Simulation summary

DFT-r2SCAN gives Ir4Sc5Zn (P4/mmm, tetragonal) an electronic density of states at the Fermi level N(E_F) of 0.21 per eV per atom.